First-principles data

1. amorphous mixed oxide of indium, gallium and zinc in the atomic proportions 1:2:1, Ga atom (neighbours O at 1.82, 1.89 and 1.94 Å; H at 1.60 Å; nearest metal Zn at 3.19 Å; 1.6 Å from the defect) at an O vacancy holding one H (charge -1; as H on metal; the missing O was bonded to 1 In, 1 Ga and 1 Zn; nearest metals Ga at 1.8 Å, Zn at 2.1 Å, In at 2.6 Å, Zn at 3.0 Å and Ga at 3.2 Å): LAK ΔSCF on r2SCAN geometries (remark: not checked against measurements; a learned potential made the glass; it may ionize in a larger cell; metals trap two of the electrons, and in HSE06 such forms are almost never as stable as charge +1; without the cell's charged background, about 0.2 eV higher per unit of positive charge) ΔBE(Ga 2p) relative to the Ga mean in the defect-free film 0.27 eV